Computed values

When CuGe₂BP₄ [I4̄] is calculated with HSE, the theoretical E_g (direct) is 0.89 eV and the theoretical band gap including spin-orbit coupling is 0.74 eV.

When TiSn₃F₁₂ [P1̄] is calculated with HSE, the theoretical E_g (direct) is 4.22 eV and the theoretical band gap including spin-orbit coupling is 4.11 eV.

As measured, LaZnPO (P4/nmm) has a band gap of 1.5 eV (approximate). When LaZnPO [P4/nmm] is calculated with HSE, the theoretical E_g (direct) is 1.41 eV and the theoretical band gap including spin-orbit coupling is 1.37 eV.

When Ag₄Nb₅MoO₁₅F₅ [P1] is calculated with HSE, the theoretical E_g (direct) is 2.42 eV and the theoretical band gap including spin-orbit coupling is 2.38 eV.